First-principles data

When an O atom (bonded to 1 In and 2 Ga; 3.61 Å from the defect) at an O vacancy holding one H (charge +1; as H on metal; the missing O was bonded to 2 In and 1 Zn; nearest metals In at 2.0 Å, In at 2.1 Å, Zn at 2.2 Å, Zn at 3.1 Å and Ga at 3.2 Å) in amorphous InGaZnO4 of low density (5.24 g/cm³) is calculated with r²SCAN (remark: such values missed their lab check; a learned potential made the glass), the quadrupole coupling C_Q of ¹⁷O is 3.64 MHz and the field-gradient asymmetry η is 0.23.